Calculated properties

HSE06 gives a (0 0 1) slab of NpN (neptunium mononitride) in Fm-3m, #225 (4.8 Å film) an electron work function of 2.47 eV.
HSE06 gives a (11-20) slab of Zr4C3P in R-3m, #166 (5.1 Å film) an electron work function of 3.71 eV.
HSE06 predicts that a (1 1 0) slab of TiRu3RhAl3 in P4mm, #99 (4.2 Å film) has an electron work function of 4.68 eV.
PBEsol predicts that a (1 1 0) slab of Mo5Ir4Rh in P4/mmm, #123 (7.7 Å film) has an electron work function of 4.75 eV.
HSE06 gives a (1 0 0) slab of Ag2Zn8Ga in C2/m, #12 (6.7 Å film) an electron work function of 4.34 eV.
SOGGA predicts that a (1 0 0) slab of YFe2GeP in I4mm, #107 (5.8 Å film) (remark: doubtful) has an electron work function of 4.16 eV.
HSE06 predicts that a (11-20) slab of HfTi2MoN4 in P-3m1, #164 (5.9 Å film) (remark: doubtful: the cells may differ in a second way, such as a distortion that only some of them made, so their differences needn't come from the stated change) has an electron work function of 3.04 eV.
HSE12s gives the (100) surface of ScRuNiSi2 in I-4m2 (7.7 Å film) an electron work function of 4.49 eV.
HSE06 predicts that a (0 1 0) slab of Ta2W4Mo in Cm, #8 (4.5 Å film) has an electron work function of 4.68 eV.
PBEsol predicts that a (0 0 1) slab of lacunar spinel Ti4GaS8 (4.9 Å film) has an electron work function of 4.80 eV.
r²SCAN predicts that a (1 0 0) slab of V5Al2 in C2/m, #12 (4.6 Å film) has an electron work function of 3.81 eV.
r²SCAN+SOC predicts that a (1 0 0) slab of IrCu in P4/nmm, #129 (10.8 Å film) has an electron work function of 4.78 eV.
MS0 predicts that a 2D form of Ta5Te2 has an electron work function of 3.84 eV.
r²SCAN gives a (0 0 1) slab of NiVO4 in C2/m, #12 (12.0 Å film) an electron work function of 6.85 eV.
PBEsol gives a (1 0 1) slab of ScW in P4/nmm, #129 (11.8 Å film) an electron work function of 4.01 eV.
PBEsol gives a (1 0 0) slab of Fe3Al (triiron aluminide) in I4/mmm, #139 (10.0 Å film) an electron work function of 4.85 eV.
HSEsol gives a (10-10) film of TaPd3 (about 14 Å thick ({10-10} on the underlying hexagonal axes), with Pt for the outermost Pd) an electron work function of 5.23 eV.
r²SCAN+rVV10 gives the (100) surface of beta-WB in Cmcm (7.9 Å film) an electron work function of 4.93 eV.
HSE06 predicts that a (1 0 0) slab of Au8Ga3Sn2 in C2/m, #12 (6.7 Å film) has an electron work function of 4.50 eV.
r²SCAN predicts that the (100) surface of SrLaNiO4 in I4mm (7.6 Å film) (remark: doubtful) has an electron work function of 3.37 eV.
PBEsol predicts that the (11-20) surface of Mg4Ir2GeSi in P-6m2 (10.5 Å film) has an electron work function of 4.31 eV.
vdW-DF-C09 gives a (110) film of Cr3Pd2 (about 8 Å thick, with Ta for the outermost Cr) an electron work function of 4.40 eV.
r²SCAN+rVV10 predicts that a (0 0 1) slab of CoCu2Al4 in C2/m, #12 (8.0 Å film) has an electron work function of 4.09 eV.
PBEsol predicts that a (1 0 1) slab of FeCu2Al4 in I4/mmm, #139 (3.8 Å film) has an electron work function of 4.48 eV.
r²SCAN predicts that a (1 1 0) slab of ScZr3Cu4 in P4/mmm, #123 (11.3 Å film) has an electron work function of 3.68 eV.
HSE06 gives a (1 1 0) slab of Hf5Mn4Ga in P4/mmm, #123 (8.9 Å film) (remark: doubtful: the cells may differ in a second way, such as a distortion that only some of them made, so their differences needn't come from the stated change) an electron work function of 4.33 eV.
BLYP gives a (0 0 1) slab of RhPt2Pd8 in C2/m, #12 (17.7 Å film) an electron work function of 4.51 eV.
MS-B86bl predicts that a (1 0 0) slab of Ir8Rh in I4/mmm, #139 (16.2 Å film) has an electron work function of 4.82 eV.
PBEsol predicts that the (10-10) surface of HfNiGa in P-62m (17.6 Å film) has an electron work function of 4.07 eV.
r²SCAN gives a (10-10) slab of SrMgPd2 in R-3m, #166 (7.8 Å film) an electron work function of 3.15 eV.
PBEsol gives a (1 0 1) slab of Co2Ni3 in I4/mmm, #139 (9.7 Å film) an electron work function of 4.59 eV.
r²SCAN gives a (11-20) slab of TaMo5 in P-3m1, #164 (6.7 Å film) an electron work function of 4.73 eV.